Computed values

La5AsS4 [I4/mmm]; r2SCAN, from the Fermi surface; mean free-carrier plasma frequency ω_pl: 4.63 eV
Nb8Fe [Fmmm]; r2SCAN+rVV10, from the Fermi surface; mean free-carrier plasma frequency ω_pl: 4.03 eV
LuCu4In [P63mc]; r2SCAN, from the Fermi surface; mean free-carrier plasma frequency ω_pl: 2.35 eV
Tl2Sb3Te6 [R-3m]; r2SCAN+rVV10, from the Fermi surface; mean free-carrier plasma frequency ω_pl: 2.30 eV
A15 Nb3Os; r2SCAN, from the Fermi surface; mean free-carrier plasma frequency ω_pl: 4.84 eV
BaTaSe3 [P63/mmc]; r2SCAN, from the Fermi surface; mean free-carrier plasma frequency ω_pl: 2.29 eV
Nb3Ir [Pm-3n]; r2SCAN, from the Fermi surface; mean free-carrier plasma frequency ω_pl: 4.15 eV
Sr3YIr8 [P-4m2]; r2SCAN, from the Fermi surface; mean free-carrier plasma frequency ω_pl: 2.19 eV
Sr4Se3 [R-3m]; r2SCAN+rVV10, from the Fermi surface; mean free-carrier plasma frequency ω_pl: 1.09 eV
Ba3In [Pnma]; r2SCAN, from the Fermi surface; mean free-carrier plasma frequency ω_pl: 0.61 eV
Chevrel-phase Mo3Te4; r2SCAN, from the Fermi surface; mean free-carrier plasma frequency ω_pl: 0.97 eV
Y3MgC [Pm-3m]; r2SCAN, from the Fermi surface; mean free-carrier plasma frequency ω_pl: 2.11 eV
Pd5Ge [C2/m]; r2SCAN, from the Fermi surface; mean free-carrier plasma frequency ω_pl: 3.57 eV
Sc2Si3 [Fdd2]; r2SCAN, from the Fermi surface; mean free-carrier plasma frequency ω_pl: 2.94 eV
CaPtGa4 [Cmcm]; r2SCAN, from the Fermi surface; mean free-carrier plasma frequency ω_pl: 5.09 eV
Y2PdSe [R-3m]; r2SCAN+rVV10, from the Fermi surface; mean free-carrier plasma frequency ω_pl: 3.29 eV
L12 ScPt3 [Pm-3m]; r2SCAN, from the Fermi surface; mean free-carrier plasma frequency ω_pl: 4.93 eV
Hf5Te4 [I4/m]; r2SCAN+rVV10, from the Fermi surface; mean free-carrier plasma frequency ω_pl: 2.69 eV
VPd [P4/mmm]; r2SCAN, from the Fermi surface; mean free-carrier plasma frequency ω_pl: 4.54 eV
SrPd2Al [Pmmn]; r2SCAN, from the Fermi surface; mean free-carrier plasma frequency ω_pl: 4.56 eV
Ca2AlGe [Amm2]; r2SCAN, from the Fermi surface; mean free-carrier plasma frequency ω_pl: 2.57 eV
LaYMg6 [R-3m]; r2SCAN, from the Fermi surface; mean free-carrier plasma frequency ω_pl: 3.93 eV
Ba5Al5Pb [P-6m2]; r2SCAN, from the Fermi surface; mean free-carrier plasma frequency ω_pl: 2.27 eV
Ba3PbBi2O9 [C2/m]; r2SCAN, from the Fermi surface; mean free-carrier plasma frequency ω_pl: 2.35 eV